DFT results

Task: estimate the HISS result for an aluminum-vacancy complex (Al_C–V_C) in diamond (carbon) (μ_tot(q = 0) = 1 μB, μ_tot(q = -1) = 2 μB) (remark: such values missed their lab check).
Answer: emission FWHM at 0 K for electron capture in charge state 0 0.07 eV and free-to-bound emission linewidth at 0 K (hole capture in charge state -1) 0.18 eV